First-principles data

| Crystal | Theory | E(²E) [eV] | Stokes shift of the quartet T_2 excited state [eV] | hν_em [eV] |
|---|---|---|---|---|
| Rb2KAlF6:Cr³⁺ at 8 GPa | VASP and PySCF (embedded CASSCF) | 2.443 | 0.271 | 1.831 |
| Cr(III)-doped Cs2LiScBr6 pressurized to 2.5 GPa | Our DFT code and PySCF (cRPA) | 1.155 | 0.142 | 0.8703 |
| Cr(III)-doped Cs2KGaF6 pressurized to 1 GPa | embedded-cluster CASCI(3,5) on r2SCAN orbitals | 1.971 | 0.338 | 1.425 |
| Cr(III)-doped Cs2KInF6 pressurized to 7 GPa | Our DFT code and PySCF (periodic CASCI) | 1.954 | 0.448 | 1.453 |
| K2GeF6:Mn⁴⁺ at 8 GPa | Our DFT code and PySCF (periodic CASCI) | 1.813 | 0.405 | 1.813 |